Simulation summary

PBEsol run on orthorhombic InO₄W in Cmmm, no. 65 finished: DOS near EF (about ±0.2 eV) = 0.217 states/eV per atom, Voigt–Reuss–Hill shear modulus = 80.22 GPa, VRH Young's modulus = 212.2 GPa, Poisson's ratio (Hill) = 0.323, polycrystalline longitudinal sound velocity = 6.063 km/s, speed of sound (shear waves, polycrystal) = 3.101 km/s
LDA run on (010)-oriented monoclinic Al₈CuRh₂ surface in C2/m, no. 12, film thickness 20.4 Å finished: DOS near EF (about ±0.2 eV) = 0.354 states/eV per atom